First-principles data

1. Mg14InBi intermetallic in P4/mmm, #123, point defect In_Mg^0 (site 3 of 5), 32 atoms/cell: SCAN N(E) within ~0.4 eV of EF 0.404 states/eV per atom
2. barium magnesium zinc silicide (Ba2MgZn3Si4) in P-4m2, #115, point defect Sr_Ba, 1-in-8 replacement: GGA-PBEsol N(E) within ~0.4 eV of EF 0.239 states/eV per atom
3. CaPd3Au2 intermetallic in P6/mmm, #191: r2SCAN+SOC N(E) within ~0.4 eV of EF 0.529 states/eV per atom
4. RuIr intermetallic in P-6m2, #187: WC N(E) within ~0.4 eV of EF 0.915 states/eV per atom
5. Y4SbBi3 in P2/c, #13, point defect V_Bi^0 (site 1 of 3), 32 atoms/cell: LDA (remark: doubtful: the average over energy may be far from the value at the Fermi level itself, and can even change the other way) N(E) within ~0.4 eV of EF 0.279 states/eV per atom
6. zirconium cobalt silicide (Zr2CoSi) in Pmc2_1, #26: GGA-PBEsol N(E) within ~0.4 eV of EF 0.932 states/eV per atom
7. MoCo8 in I4/mmm, neutral N interstitial, 27-atom cell: r2SCAN+rVV10 N(E) within ~0.4 eV of EF 1.027 states/eV per atom, spin polarisation near the Fermi level -31.93 %, net μ_spin per cell 39.31 Bohr magnetons, maximum site-projected spin moment 1.840 Bohr magnetons
8. HfTaAl4 intermetallic in F-43m, #216, point defect Ti_Hf, 1-in-4 replacement: GGA-PBEsol N(E) within ~0.4 eV of EF 0.479 states/eV per atom
9. CrB-type NiB, point defect P_B, 1-in-12 replacement: r2SCAN-L N(E) within ~0.4 eV of EF 0.375 states/eV per atom
10. CoV intermetallic in Pm-3m, #221, point defect Mn_Co, 1-in-16 replacement: GGA-PBEsol N(E) within ~0.4 eV of EF 1.186 states/eV per atom, spin polarisation near the Fermi level 41.77 %, net μ_spin per cell 27.49 Bohr magnetons, maximum site-projected spin moment 1.274 Bohr magnetons
11. zirconium niobium selenide (Zr2NbSe6), point defect I_Se (next to 1 Nb and 2 Zr) in a sheet, 1-in-18 replacement: r2SCAN+D3(BJ)-ATM (remark: doubtful: the cells may differ in a second way, such as a distortion that only some of them made, so their differences needn't come from the stated change) N(E) within ~0.4 eV of EF 0.428 states/eV per atom
12. strontium zinc germanide (Sr2Zn5Ge3) in Cmm2, #35: TM N(E) within ~0.4 eV of EF 0.263 states/eV per atom